Computed values

Q: What does RPBE on r2SCAN+rVV10 geometries give for a shorted FeCAP made of (001)-oriented Pca21 Hf$_{0.5}$Zr$_{0.5}$O$_{2}$ and Cr(110) electrodes (single-domain ordered-alloy slab with 8 cation planes, bcc chromium strained to fit it, atomically abrupt interfaces, polarization measured from the cubic fluorite structure) (remark: not checked against measurements; the electrode is strained by up to 5.4%)?
A: The internal electric field along the film normal (positive along the polarization) is 1.7 MV/cm.